DFT results

- a-SiO<sub>2</sub> surface at a coverage of 4.1 OH/nm², band of the bend of OH bonded to Si (mixed with the motion of the slab's own bonds; the 3rd highest in wavenumber of 3 such; one mode per cell) at the reacting site before the step O-H* + SiMe2(NMe2)2 → O-SiMe(NMe2)2* + CH4, simulation cell of 1.5 nm²: r2SCAN+rVV10 (remark: such values missed their lab check in r2SCAN+rVV10; one small patch, and a learned potential made the glass; less sure, as it couples to atoms that were held) harm. freq. 832 cm⁻¹